First-principles data

crystal, symmetry, case, theory, calculated E_g [eV], lab value
Hf3SnO8, P3m1, -, HSE06@PBE, 5.6, -
nickel oxide, P4_2/mmc, uniaxial strain ε = +2% along [100], HSE06, 2.3, unstrained NiO (phase not stated): band gap 4.0 eV (charge-transfer gap)
magnesium hexafluorosilicate, P4/mmm, -, PBEsol, 1.2, -
WTiZrSi6, P2, under biaxial strain of +1.5% in the (001) plane, PBEsol, 0.0, -
ordered Hf0.25Ti0.75O2, P-4m2, under biaxial strain of +1% in the (100) plane, GW (G0W0@PBE), 3.7, -
ordered Sn0.5Ge0.5, P6_3/mmc, at 6 GPa, revPBE, 0.0, -
ordered Mg0.5Cd0.5Te0.75Se0.25, C2, under biaxial strain of -1% in the (001) plane, HSE06@PBE, 2.2, -
cubic strontium stannate, Pm-3m, -, GW (G0W0@PBE), 3.1, "SrSnO3 (Pnma): optical gap 3.88 eV (298 K, direct allowed, undoped sample, UV-visible absorption)"